1. AgCuAl₃ (P3m1): PBEsol (remark: without LO-TO splitting) top optical phonon 336 cm⁻¹
2. NaZnAs (P4/nmm): HSE06 theoretical smallest direct gap 1.250 eV
3. diyttrium carbide (Y₂C) (R-3m), biaxial ε_∥ = +3%, (0001) plane: r2SCAN theoretical band gap 0.0 eV [experimental value: unstrained Y2C (R-3m): band gap = 0 eV (metallic, no gap)]
4. c-boron phosphide, -3% [111] uniaxial strain, lateral dimensions fixed: PBEsol mean distance to the nearest neighbour 1.915 Å, shortest distance from B to its first shell of neighbours 1.915 Å, longest distance from B to its first shell of neighbours 1.944 Å